Task: estimate the r2SCAN result for Al incorporated on the Hf sublattice (Al<sub>Hf</sub>) in monoclinic HfO<sub>2</sub> (P2<sub>1</sub>/c, #14) (net charge +1 e).
Answer: distance between Al and its nearest O neighbour 1.79 Å, radial force constant of the shortest Al–O pair 10.4 eV/Å², Al–O distance to the 2nd nearest O atom 1.84 Å, bond-stretching force constant between aluminum and its 2nd closest oxygen atom 7.4 eV/Å², distance between Al and its 3rd closest O neighbor 1.88 Å and spring constant for stretching between aluminum and the 3rd closest oxygen atom 7.3 eV/Å²